DFT results

HSE06 gives the monoclinic Pb3SnSSe3(010) surface (space group Cm, no. 8) (t_film = 4.2 Å) an electron affinity (EA) of 3.05 eV.
PBEsol gives the tetragonal Rb4KF5(110) surface (space group I4/m, no. 87) (t_film = 12.4 Å) an electron affinity (EA) of 0.74 eV.
HSE12 gives the tetragonal KGaPo2(100) surface (space group I4/mcm, no. 140) (t_film = 8.7 Å) an electron affinity (EA) of 3.48 eV.
r²SCAN predicts that a (100)-oriented film of TaAsO5 (roughly 10 angstroms thick, using the ordered phase's crystallographic axes) has an electron affinity (EA) of 5.32 eV.
r2SCAN+D3(BJ)-ATM gives the (110) surface of chalcopyrite CuBSe2 (space group I-42d) (3.7 Å film) an electron affinity (EA) of 3.66 eV.
r²SCAN predicts that the (11-20) surface of KYO2 (space group P63/mmc) (3.4 Å film) has an electron affinity (EA) of 1.05 eV.
SG4 gives the (010) surface of CaNb2O6 (space group C2/m) (3.8 Å film) an electron affinity (EA) of 3.55 eV.
r2SCAN+D3(BJ) predicts that the trigonal BaIrAlO6(11-20) surface (space group P312, no. 149) (t_film = 7.6 Å) has an electron affinity (EA) of 5.80 eV.
optPBE-vdW gives the monoclinic Cd2Hg3STe4(010) surface (space group Cm, no. 8) (t_film = 6.8 Å) an electron affinity (EA) of 4.36 eV.
HSE06 gives the tetragonal ScZrTaO6(100) surface (space group P42nm, no. 102) (t_film = 7.2 Å) an electron affinity (EA) of 3.64 eV.
PBEsol gives the (100) surface of Cs2OsO2Cl4 (space group I4/mmm) (10.8 Å film) an electron affinity (EA) of 4.46 eV.
AM05 gives the orthorhombic Ba2Pt3(110) surface (space group Cmce, no. 64) (t_film = 4.9 Å) an electron affinity (EA) of 2.09 eV.
r2SCAN+D3(BJ) gives an ultrathin sheet of monoclinic Bi2Sb4SeTe8 (space group Cm, no. 8) (2-layer-thick film) (remark: doubtful) an electron affinity (EA) of 4.25 eV.
r²SCAN gives the orthorhombic MgHgZnS3(010) surface (space group Imm2, no. 44) (t_film = 8.0 Å) an electron affinity (EA) of 4.09 eV.
PBEsol gives the tetragonal RbCl2F(110) surface (space group P4/mmm, no. 123) (t_film = 8.4 Å) an electron affinity (EA) of 3.80 eV.
r2SCAN+D3(BJ) predicts that the tetragonal AuAsO4(100) surface (space group I-4, no. 82) (t_film = 6.0 Å) has an electron affinity (EA) of 6.02 eV.
r2SCAN+rVV10 gives a sheet of MnTa2F12 (space group P-1) (1 layer) an electron affinity (EA) of 3.93 eV.
r²SCAN gives the rhombohedral In3Al2Sb5(11-20) surface (space group R3m, no. 160) (t_film = 4.5 Å) an electron affinity (EA) of 3.69 eV.
rSCAN gives the orthorhombic BeZnTe2(010) surface (space group Pna21, no. 33) (t_film = 4.1 Å) an electron affinity (EA) of 3.02 eV.
vdW-DF2 gives the monoclinic Na2Li2HfO4(001) surface (space group C2/m, no. 12) (t_film = 6.1 Å) an electron affinity (EA) of 1.39 eV.
r2SCAN+D3(BJ) predicts that an ultrathin sheet of monoclinic WMo2SSe5 (space group Cm, no. 8) (2-layer-thick film) (remark: doubtful) has an electron affinity (EA) of 4.26 eV.
GAM gives the rhombohedral CdS(11-20) surface (space group R3m, no. 160) (t_film = 4.1 Å) an electron affinity (EA) of 3.72 eV. When CdS (P63mc) is measured, the electron affinity is 4.5 eV.
HISS+SOC gives the orthorhombic HgSe(100) surface (space group Pmmn, no. 59) (t_film = 6.5 Å) an electron affinity (EA) of 4.55 eV.
PBEsol predicts that the monoclinic CsAlSe2(001) surface (space group C2/c, no. 15) (t_film = 11.1 Å) has an electron affinity (EA) of 2.71 eV.